DFT results

When an O atom (bonded to 2 Ga and 1 Zn; 2.83 Å from the defect) at an O vacancy holding one H (charge -1; as H on metal; the missing O was bonded to 1 In and 3 Ga; nearest metals Ga at 2.0 Å, Ga at 2.2 Å, Ga at 2.5 Å, In at 2.5 Å and In at 2.9 Å) in InGaZnO4 in the amorphous phase is calculated with r²SCAN (remark: not checked against measurements; a learned potential made the glass; metals trap two of the electrons, and in HSE06 such forms are almost never as stable as charge +1; without the cell's charged background, about 0.2 eV higher per unit of positive charge; with the core hole its sign may differ), the initial-state O 1s binding-energy shift (relative to its element's mean in the defect-free film) is 0.15 eV and the initial-state O 1s binding-energy shift (relative to the same atom without the defect) is 0.16 eV.